compound & case & method & result \\
\hline
AlN & two-dimensional crystal & LDA & in-plane ⟨Y$_{2D}$⟩ 117.2 N/m \\
BN & two-dimensional crystal & PET-OMat-S (machine-learned potential) & in-plane ⟨Y$_{2D}$⟩ 270.9 N/m \\
BiI$_{3}$ & two-dimensional crystal & r²SCAN & in-plane ⟨Y$_{2D}$⟩ 12.06 N/m \\
Al3BN4 & sheet & PET-OMat-S (machine-learned potential) & in-plane ⟨Y$_{2D}$⟩ 131.2 N/m \\
SbI$_{3}$ & two-dimensional crystal & PET-OMat-S+D3(BJ) (machine-learned potential) & in-plane ⟨Y$_{2D}$⟩ 14.24 N/m \\
GaInSe$_{2}$ & two-dimensional crystal & GGA-PBEsol & in-plane ⟨Y$_{2D}$⟩ 58.70 N/m; mixing enthalpy ΔH$_{mix}$ with respect to InSe and GaSe in the same 2D structure 11.75 meV/atom \\
WTi$_{2}$Se$_{3}$Te$_{3}$ & two-dimensional crystal & PET-OMat-S (machine-learned potential) & in-plane ⟨Y$_{2D}$⟩ 45.20 N/m \\
Cd$_{2}$AsPO$_{6}$ & two-dimensional crystal & PET-OMat-S+D3(BJ) (machine-learned potential) & in-plane ⟨Y$_{2D}$⟩ 49.81 N/m \\
SnPtTeSSe2 & sheet & GGA-PBEsol & in-plane ⟨Y$_{2D}$⟩ 63.40 N/m \\
GaInSSe & two-dimensional crystal & LDA & in-plane ⟨Y$_{2D}$⟩ 68.15 N/m \\
MoSe$_{2}$ & two-dimensional crystal & PET-MAD-S 1.6 (machine-learned potential) & in-plane ⟨Y$_{2D}$⟩ 98.59 N/m \\